Computed values

* ordered Cd0.25Mg0.25Zn0.5Se0.5S0.5 (#156), 2/2 superlattice: revPBE effective mass of electrons 0.14 m0
* ordered Sc0.5Al0.5BN2 (#156), 1/1 superlattice: PET-MAD-S 1.6 (machine-learned potential) ΔEf -0.95 eV/atom
* ScVSiGe (#6), 1/1 superlattice: GGA-PBE ΔEf -0.51 eV/atom
* MoS2 (molybdenum disulfide), freestanding sheet, 2L, θ = 0°, S-over-hollow registry: HSE (remark: doubtful) ionization potential 5.76 eV
* Mn2Al2SiGe (P4/nmm), 2 + 2 superlattice: GGA-PBEsol crystal density 5.222 g/cm³, mean distance to the closest neighbouring atom 2.465 Å, lattice constant a 3.822 Å, lattice constant c 11.52 Å, average distance from Ge to its 9 nearest neighbors 2.590 Å, average distance from Si to its 9 nearest neighbors 2.549 Å
* InGa2AlAs2P2 (Pm), 3 + 3 superlattice: GGA-PBE directional harmonic mean hole mass ⟨1/mh*⟩⁻¹ 0.178 m0
* CoRhNi2Cu2 (#156), 2/2 superlattice: GGA-PBEsol crystal density 9.874 g/cm³, mean distance to the closest neighbouring atom 2.474 Å, lattice constant a 2.535 Å, lattice constant c 24.56 Å, average distance from Co to its 12 nearest neighbors 2.499 Å, average distance from Rh to its 12 nearest neighbors 2.562 Å
* Hf2CN (#166): r²SCAN DOS near EF (about ±0.4 eV) 0.224 states/eV per atom